Simulation summary

| Crystal | Space group | Method | Result | experiment |
|---|---|---|---|---|
| F$_{6}$KLiSe | P312, no. 149 | r2SCAN shifted to the HSE06 gap | refractive index at long wavelengths 1.57; electronic permittivity 2.47; refractive index at 589 nm 1.60; birefringence at long wavelengths 0.011; birefringence at 589 nm 0.011; Abbe number 31 | - |
| HfV3O9 | Cc | r2SCAN+U shifted to the HSE06 gap | refractive index at long wavelengths 2.07; electronic permittivity 4.27; refractive index at 589 nm 2.50; birefringence at long wavelengths 0.102; birefringence at 589 nm 0.529; onset of direct absorption at 1 per μm 2.10 eV | - |
| (NH4)2SiF6 | P63mc | r2SCAN+rVV10 shifted to the HSE06 gap | refractive index at long wavelengths 1.42; electronic permittivity 2.00; refractive index at 589 nm 1.42; birefringence at long wavelengths 0.000; birefringence at 589 nm 0.000; Abbe number 130 | (NH4)2SiF6 (cryptohalite, Fm-3m): refractive index = 1.369 (at 589 nm, natural material) |
| CaMg2As2 | P-3m1 | r2SCAN shifted to the HSE06 gap | refractive index at long wavelengths 2.80; electronic permittivity 7.85; refractive index at 589 nm 3.16; birefringence at long wavelengths 0.063; birefringence at 589 nm 0.114; onset of direct absorption at 1 per μm 2.56 eV | - |